Relaxed structures from a DFT study of the gas-phase protolysis Hf(OH)Cl3 + H2O → Hf(OH)2Cl2 + HCl

They can include metastable forms and fragments. Learned potentials proposed many of the starting structures.

The reactants' complex (3 Cl, 3 H, 1 Hf and 2 O atoms, singlet), relaxed in ωB97X-D3(BJ):
9
pbc="F F F"
Hf 0.33 0.327 0.186
Cl 1.467 -1.191 -1.261
Cl -1.609 1.506 -0.546
Cl 0.368 -0.238 2.465
O 1.566 1.753 0.131
H 2.182 2.479 0.059
O -1.252 -1.415 -0.038
H -2.106 -1.1 -0.368
H -0.945 -2.119 -0.627
